Calculated properties

When Ag1 Cl6 Co2 K1 in C2/c is calculated with r2SCAN+U+rVV10, the volume is 25 Å³/atom.